Simulation summary

Within DFT (PBE), Sr2Hg2CTe [P-6] (at 1.5 GPa) is found to have a density of electronic states g(E) within roughly 0.4 eV on either side of the Fermi level of 0.292 states/eV per atom. Within DFT (PBE), TiW3Al2C2 [No. 164] (P-3m1 ordering, 17% unlike pairs) is found to have a density of electronic states g(E) within roughly 0.4 eV on either side of the Fermi level of 0.453 states/eV per atom. Within r2SCAN meta-GGA, Si5GeP8 [Pm] (-1.5% biaxial strain in the (010) plane) is found to have a density of electronic states g(E) within roughly 0.4 eV on either side of the Fermi level of 0.090 states/eV per atom. MgRuO3 [No. 15] was studied in r2SCAN+rVV10, where its density of electronic states g(E) within roughly 0.4 eV on either side of the Fermi level equals 0.306 states/eV per atom, its spin polarization near the Fermi level equals -95.82 % and its maximum site-projected spin moment equals 1.766 Bohr magnetons. Within DFT-LDA, Fe3Pt4Ni5 [No. 47] (+1.2% axial strain in the [001] direction) is found to have a density of electronic states g(E) within roughly 0.4 eV on either side of the Fermi level of 1.001 states/eV per atom, a spin polarization near the Fermi level of -47.78 % and a maximum site-projected spin moment of 2.935 Bohr magnetons. Ag2SrTa2Te7 [No. 139] was studied in DFT (PBE), where its density of electronic states g(E) within roughly 0.4 eV on either side of the Fermi level equals 0.492 states/eV per atom. LiLaVAs2 [Pmmm] (spins alternating (001) planes) was studied in DFT (PBEsol), where its density of electronic states g(E) within roughly 0.4 eV on either side of the Fermi level equals 0.659 states/eV per atom, its maximum site-projected spin moment equals 1.823 Bohr magnetons and its energy relative to the solution obtained from ferromagnetic initial spins equals 22.74 meV per V atom. Within r2SCAN+SOC, Hf2Ta3NbC6 [No. 6] (biaxially strained by -3% in the (001) plane) is found to have a density of electronic states g(E) within roughly 0.4 eV on either side of the Fermi level of 0.271 states/eV per atom.